Simulation summary

formula  symmetry  system  functional  remark  CBM depth below vacuum [eV]  lab value
WS₂  -  sheet  PBEsol  -  3.80  -
MgCdZnO3  P3m1  (11-20) surface, 8.4 Å film  HSE06@PBE  -  4.23  -
tetragonal ScTaO₄  I-4m2, tetragonal  (100) surface plane, 3.9 Å film  PBEsol  -  3.23  -
Al₂O₃  -  (0001) film, about 11 Å thick  PBEsol  -  1.76  -
rhombohedral GdInN₂  R-3m, rhombohedral  (11-20) surface plane, 3.5 Å film  PBE  -  3.39  -
orthorhombic LiNO₂  Imm2, orthorhombic  (010) surface plane, 12.9 Å film  PBEsol  -  5.14  -
rhombohedral GaTe  R3m, rhombohedral  sheet, 2 layers  PBE+D3(BJ)  doubtful  4.00  -
SrCaH₄  -  (010) film, about 14 Å thick (on the ordered crystal's own axes), with Cl for the outermost H  HSE06  -  1.88  -
BiSbSeTe2  C2/m  sheet, 2 layers  PBE+D3  -  4.62  -
TiHf₂S₆  -  sheet  HSE06  -  5.36  -
α-CuInSe₂  -  (110) surface plane, 8.1 Å film  r2SCAN  -  4.26  CuInSe2 (I-42d): electron affinity 4.58 eV
InAs  -  (110) film, about 13 Å thick, with Sb for the outermost As  PBE+D2  -  4.26  -
wurtzite ZnTe  P63mc  (10-10) surface, 15.1 Å film  HSE06@PBE  -  3.38  ZnTe (zincblende, F-43m): electron affinity 3.53 eV
BaTe  -  (110) film, about 10 Å thick, with Cd for the outermost Ba  PBEsol  -  5.31  -
In₃AlGa₂Se₆  -  sheet  PBE  doubtful  4.53  -
YAlO₃  -  (11-20) film, about 11 Å thick, with Se for the outermost O  revPBE  -  4.06  -
trigonal ScCuS₂  P3m1, trigonal  (11-20) surface plane, 3.8 Å film  HSE06  -  3.27  -
MnP2SnSe5S  -  sheet  r2SCAN  -  3.92  -
hexagonal MgZnSe₂  P6₃mc, hexagonal  (10-10) surface plane, 10.6 Å film  PBEsol  -  4.65  -
Sc2TaNbO8  Immm  (001) surface, 10.3 Å film  PBEsol  -  5.02  -
cubic CdO  F-43m, cubic  (110) surface plane, 10.8 Å film  PBE+D3  -  5.26  -
HfTiO4  I-4m2  (100) surface, 3.9 Å film  PBE  -  3.58  -
tetragonal BaWO₄  I4₁/amd, tetragonal  (110) surface plane, 5.7 Å film  PBE  -  1.99  -
trigonal PtSeTe  P3m1, trigonal  (11-20) surface plane, 3.9 Å film  PBE  -  4.05  -
c-BN  -  (110) surface plane, 7.6 Å film  PBEsol  -  4.26  BN (cubic, F-43m): electron affinity -0.3 eV
Sn2GeSSe5  Cm  sheet, 3 layers  PBE+D3(BJ)  doubtful  5.54  -
SiGe  R-3m  (10-10) surface, 4.6 Å film, hydrogen-capped  PBE  -  3.10  -
LuScAlN3  Imm2  (010) surface, 6.8 Å film  PBE  -  2.89  -
monoclinic ZrO₂  P2₁/c, monoclinic  (010) surface plane, 10.5 Å film  PBE  -  1.64  ZrO2 (phase not stated): electron affinity 2.07 eV
ST12 Ge  -  (001) surface plane, 3.6 Å film, hydrogen-capped  HSE06  -  2.67  -
hexagonal InGaAlAs₃  P6₃mc, hexagonal  (10-10) surface plane, 3.5 Å film  PBEsol  -  3.63  -
tetragonal GaAl₄P₅  I-4, tetragonal  (100) surface plane, 17.4 Å film  r2SCAN  -  4.64  -